Simulation summary

Q: What does HSE06 ΔSCF on r2SCAN+rVV10 geometries give for a C atom (in C3H9AlNO; bonded to H, O and 2 C) of the adsorbed product of the step N-AlMe(OiPr)* + NH3 → N-Al(NH2)(OiPr)* + CH4 (earlier: AlMe2(OiPr) monomer binds at N-H and loses Me as CH4) on β-Si3N4(0001) (6.0 NH2/nm², 6.0 NH/nm²) (at a coverage of 0.67/nm²) (remark: not checked against measurements; the product may have lower forms)?
A: The C 1s XPS chemical shift vs. C bonded to H, O and 2 C in gaseous dimethylaluminium isopropoxide is -1.53 eV.

Task: estimate the r2SCAN ΔSCF on r2SCAN+rVV10 geometries result for a C atom (bonded to 2 O and C) of intact adsorbed acetic acid on clean (100) surface of TiN (at a coverage of 0.86/nm²) (remark: not checked against measurements).
Answer: C 1s binding energy shift with respect to C bound to 2 O and another C in gaseous AcOH (adsorbate-free surface's work function added) -4.81 eV, initial-state contribution to the C 1s core-level shift relative to C bonded to 2 O and C in gas-phase AcOH (work function of the adsorbate-free surface added) 0.34 eV and C 1s binding-energy shift due to final-state screening (relative to C with bonds to 2 O and C in AcOH vapour, after adding the adsorbate-free surface's work function) -5.15 eV

Q: What does PBEsol ΔSCF on r2SCAN+rVV10 geometries give for a C atom (bonded to H and 2 C; one of 3 alike) of intact adsorbed pyridine on p(2×2)-O/Ir(111) (0.25 ML, fcc hollow) (at a coverage of 0.98/nm²) (remark: not checked against measurements; at best metastable, as a reacted form is lower)?
A: The core-level C 1s binding-energy shift (relative to C bonded to H and 2 C in gaseous pyridine, 1.39 and 1.39 Å from its heavy neighbours, after adding the adsorbate-free surface's work function) is -0.39 eV.

Task: estimate the PBEsol ΔSCF on r2SCAN+rVV10 geometries result for a C atom (bonded to 2 O and C) of intact adsorbed tBuCOOH on half-monolayer (2×1) phase of O in triply coordinated sites on Mo(110) (at a coverage of 0.89/nm²) (remark: not checked against measurements).
Answer: core-level C 1s binding-energy shift (relative to C bonded to 2 O and C in gaseous tBuCOOH, after adding the adsorbate-free surface's work function) -1.90 eV

Task: estimate the PBEsol ΔSCF on r2SCAN+rVV10 geometries result for a C atom (in C12H10Mo; bonded to H, 2 C and Mo; one of 7 alike) of reacted Mo(C6H6)2 (split into C12H10Mo (on Ru) and 2 × H (on Ru)) on Ru(0001) (clean surface) (at a coverage of 0.99/nm²) (remark: not checked against measurements; other products may be lower).
Answer: core-level C 1s binding-energy shift (relative to C bonded to H, 2 C and Mo in gaseous Mo(C6H6)2, after adding the adsorbate-free surface's work function) -0.13 eV

Q: What does r2SCAN ΔSCF on r2SCAN+rVV10 geometries give for a C atom (in C12H34HfN4; bonded to 3 H and N; C-N 1.48 Å; one of 3 alike) of reacted Hf(NEtMe)4 (turned into C12H34HfN4 (with H2 from the slab, on O)) on α-cristobalite SiO2(101) slab with single (Q3) silanols at a coverage of 4.9 nm⁻² (at a coverage of 0.61/nm²) (remark: not checked against measurements; other products may be lower)?
A: The C 1s core-level shift relative to C bonded to 3 H and one N in gas-phase Hf(NEtMe)4 is 0.67 eV, the initial-state C 1s CLS (ref. C bound to 3 H and N in TEMAH gas) is 1.19 eV and the screening part of the C 1s CLS (ref. C bonded to 3 H and N in TEMAH gas) is -0.52 eV.

Task: estimate the PBEsol ΔSCF on r2SCAN+rVV10 geometries result for a C atom (bonded to 2 O and C) of intact adsorbed EtCOOH on amorphous HfO2 surface at a coverage of 6.7 OH per nm² (at a coverage of 0.84/nm²) (remark: not checked against measurements; one small patch, and a learned potential made the glass; less sure, as electrons probably drifted into a level that the hole pulls down).
Answer: core-level C 1s binding-energy shift (relative to C bonded to 2 O and C in gaseous EtCOOH) -1.29 eV

Task: estimate the r2SCAN ΔSCF on r2SCAN+rVV10 geometries result for a C atom (in C4H10AlO; bonded to H, O and 2 C) of reacted AlMe2(OiPr) (split into C4H10AlO (on Rh) and CH3 (on Rh)) on Rh(111) (clean surface) (at a coverage of 1.01/nm²) (remark: not checked against measurements; other products may be lower).
Answer: core-level C 1s binding-energy shift (relative to C bonded to H, O and 2 C in gaseous AlMe2(OiPr), after adding the adsorbate-free surface's work function) -0.57 eV, initial-state part of the C 1s shift (relative to C bonded to H, O and 2 C in gaseous AlMe2(OiPr), after adding the adsorbate-free surface's work function) 1.40 eV and final-state (screening) part of the C 1s shift (relative to C bonded to H, O and 2 C in gaseous AlMe2(OiPr), after adding the adsorbate-free surface's work function) -1.97 eV